We ran r²SCAN on Ag2Mg5Sr (Immm) and found that its reflectance at 450 nm is 74 %, its reflectance at 550 nm is 76 %, its reflectance at 633 nm is 78 % and its reflectance at 650 nm is 78 %.